First-principles data

trigonal Pt₂NiCu₃ (space group P-3m1, no. 164), -1% biaxial strain in the (0001) plane by PBE => average DOS within approximately ±0.2 eV of the Fermi level 0.791 states/eV per atom, spin polarisation near the Fermi level -48.41 %, largest on-site spin moment 0.692 Bohr magnetons, energy difference ΔE with respect to the unstrained lattice 2.915 meV/atom, average in-plane normal stress (+ tensile, − compressive) -3.590 GPa
trigonal Cu₂ZnSiO₄ (space group P-3m1, no. 164) by PBEsol => average DOS within approximately ±0.2 eV of the Fermi level 0.365 states/eV per atom, largest on-site spin moment 0.002 Bohr magnetons